First-principles data

LaLuY2O6 (space group Pm), -0.5% axial strain in the [100] direction / r2SCAN+rVV10+SOC / mean atomic volume 13.9 Å^3/atom